Ta in Im-3m, randomly located fluorine interstitial defects (F_i), c = 6.0/100 per lattice site | PBEsol | minimum interatomic distance r_min for F-F pairs: 2.18 Å | d_min(F–Ta): 2.03 Å | minimum interatomic distance r_min for Ta-Ta pairs: 2.56 Å